Computed values

Calculations on Mg on Hf's site next to interstitial Li in monoclinic HfO2 (space group P21/c) (charge 0, spin 1/2, about C1 symmetry, nucleus: Hf with 7 O at 2.03 to 2.23 Å, 2.18 Å from the atom with the most spin) with PBEsol on HSE06 geometries (remark: this charge is never the stable one) yield a net spin on the atom (in its Voronoi cell) of -0.010 electrons.